Calculated properties

## diffusion of the interstitial O along the Σ3 (112)[1-10] symmetric tilt grain boundary in fluorite CoSi2
RPBE results
remark: not checked against measurements
segregation energy from the same defect in bulk CoSi2 (negative if bound): -1.29 eV